{"formula": "Al", "sg": "#225", "case": "Zr randomly substituted for Al, mean over directions with stationary atoms, 12.0 defects for every 100 sites of the host lattice", "xc": "r2SCAN + Kubo-Greenwood on PBEsol geometries", "residual electrical resistivity [μΩ·cm]": 68.9, "residual resistivity per unit defect concentration [μΩ cm per % of sites]": 5.7}
{"formula": "WC", "sg": "#187", "case": "Ru randomly substituted for W, concentration 6% on the tungsten sublattice, 2.9 per 100 sites overall, frozen ions, orientationally averaged", "xc": "LDA + Kubo-Greenwood on PBEsol geometries", "remark": "over 15% unsure, as the sampled cells differ; the extrapolation to zero broadening is over 20% unsure; the cells have too few levels near the Fermi level for a sure extrapolation", "residual electrical resistivity [μΩ·cm]": 101, "residual resistivity per unit defect concentration [μΩ cm per % of sites]": 34}
{"formula": "Al3Sc", "sg": "Pm-3m", "case": "randomly placed Ga atoms on Al sites, 5.8 per 100 lattice sites, or 8% of the Al sites, atoms at rest, averaged over directions", "xc": "PBEsol + Kubo-Greenwood", "remark": "the extrapolation to zero broadening is over 20% unsure; may be somewhat high, as the method gives the perfect crystal a resistivity too", "residual electrical resistivity [μΩ·cm]": 1.6, "residual resistivity per unit defect concentration [μΩ cm per % of sites]": 0.28}
{"formula": "Ta", "sg": "Im-3m", "case": "randomly placed Cu atoms on Ta sites, 12.0 per 100 lattice sites, atoms at rest, averaged over directions", "xc": "r2SCAN + Kubo-Greenwood on PBEsol geometries", "residual electrical resistivity [μΩ·cm]": 55.7, "residual resistivity per unit defect concentration [μΩ cm per % of sites]": 4.6}
{"formula": "CuAl2", "sg": "I4/mcm", "case": "randomly placed Ar atoms on Al sites, 6.2 per 100 lattice sites, or 9% of the Al sites, atoms at rest, averaged over directions", "xc": "PBEsol + Kubo-Greenwood", "remark": "the lattice partly rebuilt itself on relaxing; a cell changed shape, which a film might not allow; not fully relaxed", "residual electrical resistivity [μΩ·cm]": 60.7, "residual resistivity per unit defect concentration [μΩ cm per % of sites]": 9.8}
{"formula": "Al2Sc", "sg": "#227", "case": "randomly distributed Al vacancies, concentration 9% on the aluminum sublattice, 5.9 per 100 sites overall, frozen ions, orientationally averaged", "xc": "PBEsol + Kubo-Greenwood", "residual electrical resistivity [μΩ·cm]": 79.9, "residual resistivity per unit defect concentration [μΩ cm per % of sites]": 14}
{"formula": "a-Co2Si", "case": "quenched from the melt, spins initialised parallel, no thermal vibrations, 1/ρ = 1/ρ↑ + 1/ρ↓", "xc": "r2SCAN + Kubo-Greenwood on PBEsol geometries", "remark": "the same calculation in PBEsol missed its lab check on glasses; spin mixing could raise it; this functional tends to overestimate metals' moments; a learned potential made the glass", "residual electrical resistivity [μΩ·cm]": 180}
{"formula": "NiAl", "sg": "Pm-3m", "case": "randomly placed Pd atoms on Ni sites, 25.0 per 100 lattice sites, or 50% of the Ni sites, atoms at rest, averaged over directions", "xc": "LDA + Kubo-Greenwood on PBEsol geometries", "residual electrical resistivity [μΩ·cm]": 3.5, "residual resistivity per unit defect concentration [μΩ cm per % of sites]": 0.14}
{"formula": "RuAl", "sg": "#221", "case": "Ta randomly substituted for Al, concentration 12% on the aluminum sublattice, 6.1 per 100 sites overall, frozen ions, orientationally averaged", "xc": "r2SCAN + Kubo-Greenwood on PBEsol geometries", "residual electrical resistivity [μΩ·cm]": 24.7, "residual resistivity per unit defect concentration [μΩ cm per % of sites]": 4.0}
{"formula": "Nb", "sg": "#229", "case": "randomly distributed F interstitials, mean over directions with stationary atoms, 6.0 defects for every 100 sites of the host lattice", "xc": "r2SCAN + Kubo-Greenwood on PBEsol geometries", "remark": "not checked against measurements", "residual electrical resistivity [μΩ·cm]": 34.6, "residual resistivity per unit defect concentration [μΩ cm per % of sites]": 5.8}
{"formula": "HfN", "sg": "Fm-3m", "case": "randomly placed F atoms on N sites, 2.9 per 100 lattice sites, or 6% of the N sites, atoms at rest, averaged over directions", "xc": "PBEsol + Kubo-Greenwood", "residual electrical resistivity [μΩ·cm]": 28.7, "residual resistivity per unit defect concentration [μΩ cm per % of sites]": 9.9}
{"formula": "Ru", "sg": "#194", "case": "In randomly substituted for Ru, mean over directions with stationary atoms, 12.0 defects for every 100 sites of the host lattice", "xc": "PBEsol + Kubo-Greenwood", "residual electrical resistivity [μΩ·cm]": 78.1, "residual resistivity per unit defect concentration [μΩ cm per % of sites]": 6.5}
{"formula": "ZrN", "sg": "#225", "case": "Ru randomly substituted for Zr, concentration 24% on the zirconium sublattice, 12.0 per 100 sites overall, frozen ions, orientationally averaged", "xc": "LDA + Kubo-Greenwood on PBEsol geometries", "remark": "the true value may be far higher, owing to localization", "residual electrical resistivity [μΩ·cm]": 344, "residual resistivity per unit defect concentration [μΩ cm per % of sites]": 29}
{"formula": "Mo", "sg": "#229", "case": "W randomly substituted for Mo, mean over directions with stationary atoms, 12.0 defects for every 100 sites of the host lattice", "xc": "r2SCAN + Kubo-Greenwood on PBEsol geometries", "remark": "the extrapolation to zero broadening is over 20% unsure; spin-orbit coupling, which is left out, would probably raise it", "residual electrical resistivity [μΩ·cm]": 0.71, "residual resistivity per unit defect concentration [μΩ cm per % of sites]": 0.059}
{"formula": "Cu", "sg": "#225", "case": "Re randomly substituted for Cu, mean over directions with stationary atoms, 12.0 defects for every 100 sites of the host lattice", "xc": "LDA + Kubo-Greenwood on PBEsol geometries", "residual electrical resistivity [μΩ·cm]": 144, "residual resistivity per unit defect concentration [μΩ cm per % of sites]": 12}
{"formula": "LaSi2", "sg": "I41/amd", "case": "randomly placed La vacancies, 6.2 per 100 lattice sites, or 19% of the La sites, atoms at rest, averaged over directions", "xc": "r2SCAN + Kubo-Greenwood on PBEsol geometries", "remark": "from only two cells", "residual electrical resistivity [μΩ·cm]": 58.6, "residual resistivity per unit defect concentration [μΩ cm per % of sites]": 9.4}